DFT results

formula & symmetry & method & result \\
\hline
K$_2$MnCrCl$_6$ & I4/m & r2SCAN+U+rVV10 & average volume of potassium atoms by Bader partitioning 21.4 Å³; average volume of manganese atoms by Bader partitioning 11.1 Å³; average volume of chromium atoms by Bader partitioning 11.6 Å³; average volume of chlorine atoms by Bader partitioning 29.6 Å³ \\
ScInTeSe & R3m & r2SCAN+rVV10 & density of states at the Fermi level with spin-orbit coupling 0.03 per eV per atom \\